DFT results

formula & symmetry & case & functional & result \\
\hline
SiC & P63mc & B on C's site at the Si core of the basal 30° Shockley partial, 4H polytype, Burgers vector 1/3⟨1-100⟩, line along ⟨11-20⟩, glide plane (0001), core structure: glide set, with its core atoms paired along the line, one defect per 12.3 Å of line & r2SCAN meta-GGA & dNN(B) at the dislocation core, q = -1 1.9 angstrom; Löwdin charge on B at the dislocation core in charge state -1 -1.11 e; distance of the lowest-energy site from the dislocation core centre, charge state -1 2.8 angstrom; ΔV/V (Voronoi) of its most favorable site in the clean core (q = -1) 7.5 % \\
Ge & Fd-3m & Ge-site B impurity at the 30-degree Shockley partial dislocation, Burgers vector 1/6⟨112⟩, line along ⟨110⟩, glide plane (111), core structure: glide set, with its core atoms paired along the line, one defect per 16.1 Å of line & r2SCAN meta-GGA & dNN(B) at the dislocation core, q = -1 2.09 angstrom; Löwdin charge on B at the dislocation core in charge state -1 -0.60 e; distance of the lowest-energy site from the dislocation core centre, charge state -1 4.3 angstrom; ΔV/V (Voronoi) of its most favorable site in the clean core (q = -1) -4.8 % \\
Si & Fd-3m & interstitial boron atom at a 30° Shockley partial dislocation, Burgers vector 1/6⟨112⟩, line along ⟨110⟩, glide plane (111), core structure: glide set, with its core atoms paired along the line, one defect per 15.4 Å of line & r2SCAN meta-GGA & nearest-neighbour distance of B in the bulk, charge state +1 2.02 angstrom; Lowdin charge of B, bulk defect in charge state +1 -0.68 e \\
C & Fd-3m & C-site B impurity at the 30-degree Shockley partial dislocation, Burgers vector 1/6⟨112⟩, line along ⟨110⟩, glide plane (111), core structure: glide set, with its core atoms paired along the line, one defect per 10.1 Å of line & r2SCAN meta-GGA & nearest-neighbour distance of B in the bulk, charge state -1 1.58 angstrom; Lowdin charge of B, bulk defect in charge state -1 -0.03 e \\